DD-PBE0 on HSE06 geometries predicts that Hf-site Si paired with Hf-site Ti in hafnium oxide (HfO2) (Pca21, No. 29) (charge -3, spin 3/2, about C1 symmetry, nucleus: Hf with 7 O at 2.09 to 2.19 Å, 3.91 Å from the atom with the most spin) (remark: a state with opposed spins is lower; the ground state is unsure; the electron may be partly the host's own) has a Voronoi spin population of the atom of 0.009 electrons.

r2SCAN on HSE06 geometries gives Al-site La paired with Al-site Y in sapphire (Al2O3) (charge -1, spin 1/2, about C1 symmetry, nucleus: Y with 7 O at 2.08 to 3.04 Å, part of the defect and with the most spin) a Voronoi spin population of the atom of 0.297 electrons.

DD-PBE0 on HSE06 geometries gives Y-site Bi in bixbyite Y2O3 (charge -3, spin 1/2, on the Y site with 6 O at a mean 2.28 Å, about C1 symmetry, nucleus: Bi with 2 O at 2.36 to 2.41 Å, part of the defect and with the most spin) (remark: this charge is never the stable one) a Voronoi spin population of the atom of 0.489 electrons.

HSE predicts that Si-site Al paired with Si-site Al in 4H-SiC (4H polytype, charge -1, spin 1/2, on the hexagonal site of Si and the hexagonal site of Si, about Cs symmetry, nucleus: Si with 4 C at 1.83 to 1.90 Å, 1.83 Å from the atom with the most spin, mean of 2 alike) has a Voronoi spin population of the atom of 0.000 electrons, a s-orbital spin population in the atom's PAW sphere of -0.002 electrons, an atomic p spin population ρp (PAW sphere) of -0.006 electrons and an atomic d spin population ρd (PAW sphere) of 0.006 electrons.

r2SCAN on HSE06 geometries gives O-site C paired with Si-site Zr in α-quartz SiO2 (P3221, No. 154) (charge +1, spin 1/2, about C1 symmetry, nucleus: Si with 4 O at 1.59 to 1.65 Å, 2.73 Å from the atom with the most spin) (remark: a lower, rearranged state exists) a Voronoi spin population of the atom of 0.007 electrons.

r2SCAN on HSE06 geometries gives O-site Cl paired with Zr-site Nb in monoclinic ZrO2 (P21/c, No. 14) (charge 0, spin 1, on the O site with 3 Zr at a mean 2.09 Å, about C1 symmetry, nucleus: Zr with 6 O at 2.04 to 2.26 Å and 1 Cl at 2.62 Å, 3.6 Å from the atom with the most spin) a Voronoi spin population of the atom of 0.008 electrons.

HSE gives Hf-site Sc paired with Hf-site Ta in ordered Hf0.5Zr0.5O2 (Pc, No. 7) (polar orthorhombic phase, Hf and Zr in alternate (001) planes, charge -1, spin 1/2, about C1 symmetry, nucleus: Sc with 7 O at 2.07 to 2.39 Å, part of the defect, 3.52 Å from the atom with the most spin) a Voronoi spin population of the atom of 0.001 electrons and an atomic d spin population ρd (PAW sphere) of 0.001 electrons.

r2SCAN on HSE06 geometries gives substitutional B paired with substitutional Te in Si (charge 0, spin 1/2, about Cs symmetry, nucleus: Si with 3 Si at 2.33 to 2.34 Å and 1 Te at 2.66 Å, with the most spin, mean of 2 alike) (remark: the cell is far too small for this state; sensitive to the k-mesh) a Voronoi spin population of the atom of 0.085 electrons.

PBEsol on HSE06 geometries gives Ga-site Re in gallium nitride (GaN) (charge +1, spin 1/2, about Cs symmetry, nucleus: Ga with 4 N at 1.93 to 1.97 Å, 3.15 Å from the atom with the most spin) a Voronoi spin population of the atom of 0.000 electrons.